crystal & space group & theory & E$_f$ [eV per atom] \\
\hline
rhombohedral thallium barium rhodium oxide TlBa$_3$RhO$_6$ & R-3c, No. 167 & r2SCAN & -2.10 \\
triclinic cesium copper tin chloride CsCu$_2$SnCl$_8$ & P-1, No. 2 & r²SCAN+rVV10 & -1.19 \\